First-principles data

PBE0 gives a nitrogen–vacancy defect pair (N_O–V_O) in indium gallium zinc oxide (InGaZnO₄) in P2/m, #10 (compositionally ordered alloy) (remark: the host may rearrange around N_O–v_O(+4); N_O–v_O(+4) may not be converged) a transition level above valence band (+4/+2) of 1.11 eV.
r2SCAN predicts that Zr migration by the interstitial mechanism in Si in Fd-3m (diamond-cubic, charge 0, unpaired electrons: 2) (remark: At the lowest form or the saddle a carrier is only weakly bound, and spreads over much of the supercell) has a migration barrier (in all three dimensions) of 2.33 eV.
r2SCAN predicts that a (100) slab of Heusler ScPd₂In in Fm-3m, #225 (terminated by a half-occupied layer of Pd over ScIn) has a surface energy of 1.59 J/m2.
r2SCAN+rVV10 gives the (100) surface of α-MoO3 in Pnma (ending in O over Mo, from the bulk band edges) an electron affinity of 6.55 eV. Experimentally, MoO3 (Pnma) has an electron affinity of 6.4 eV.
r2SCAN with HSE06 band edges gives a manganese-for-zinc substitution (Mn_Zn) in gahnite (zinc aluminate) (remark: Its formation energy is below zero at every Fermi level, so either the crystal takes up this defect in bulk, or a competing phase that would limit it isn't listed) an emission width at 300 K (electron capture at charge +1) of 0.80 eV.
r2SCAN gives the (40-1) surface of InCr5Se8 in Cm (ending in 2 Se over Cr and CrSe, from the bulk band edges) an ionization potential of 5.43 eV.
r2SCAN predicts that a self-trapped electron in Nb2P4O15 in P21 has a trapping energy of 0.84 eV, a level below conduction band of 1.87 eV and a distortion energy of 1.03 eV.
r2SCAN with HSE06 band edges predicts that a native copper interstitial (Cuᵢ) in 3R-YCuO₂ (growth conditions giving the lowest defect formation energy) has a formation energy with Fermi level at valence band top (charge +1) of 0.00 eV, a formation energy with Fermi level at valence band top (charge 0) of 2.52 eV and a formation energy with Fermi level at valence band top (charge -1) of 5.37 eV.
r2SCAN predicts that a (0001) slab of La₂Ni₂GeSi in P-6m2, #187 (terminated by a half-occupied layer of La over NiSi and, on the other side, terminated by a half-occupied layer of La over NiGe) has a mean surface energy of 1.40 J/m² and a mean tensile surface stress averaged over directions of 0.2 N/m.
r2SCAN with HSE06 band edges gives Te vacancy in La2O2Te in I4/mmm (remark: further charges may be stable) a unpaired electrons (charge +2) of 0.00, a unpaired electrons (charge +1) of 1 and a unpaired electrons (charge 0) of 0.00.
DD-RSH-CAM predicts that ruthenium in an interstitial position (Ruᵢ) in alpha-aluminium oxide (remark: further charges may be stable) has a transition level above valence band (+1/0) of 7.90 eV, a transition level below conduction band (+1/0) of 2.15 eV, a transition level above valence band (0/-2) of 7.96 eV, a transition level below conduction band (0/-2) of 2.09 eV, a transition level above valence band (-2/-4) of 9.29 eV and a transition level below conduction band (-2/-4) of 0.77 eV.
r2SCAN+rVV10 gives a (111) slab of C₂₈H₂₈CuN₁₄ in P-1, #2 (terminated by H over N (out of C₂HN₂), C, H (out of CH), C, HN₂, C (out of CH), CHN, H, H, H, C₂HN (out of C₂HN₂), CH, CH₃ and C₂H₂) an outer atoms move out from slab middle (H) of -0.33 Å.
r2SCAN gives a (001) slab of manganese tetraboride (MnB₄) in Immm, #71 (terminated by 2 B over Mn) a surface energy of 4.20 J/m2.
HSE06 on a learned potential's paths gives sulfur hopping between interstitial positions in Zn₄SeS₃ in P-43m, #215 (path: the easiest) a migration barrier of 0.62 eV.
PBE0 gives a boron–boron defect pair (B_Be–B_Be) in wurtzite beryllium monoxide (remark: the host may rearrange around B_Be–B_Be(-4); B_Be–B_Be(-4) may not be converged) a transition level above valence band (-2/-4) of 8.22 eV.
r2SCAN predicts that a dilute In dopant in chi-WCo₃ (remark: it replaces W) has a heat of solution at saturation of 1.42 eV and a change of volume of 5.3 Å³ per solute atom.